Simulation summary

trigonal HfS2 in P-3m1, #164, 1T phase, slip plane (0001), shear direction [-1100], remaining stresses relaxed to zero by r²SCAN+rVV10 (remark: the indices depend on the axes' setting, which may be turned 180° about c from the usual one) => stiffness of the softest long-wavelength acoustic wave (at 10.5% shear strain) 0.3 GPa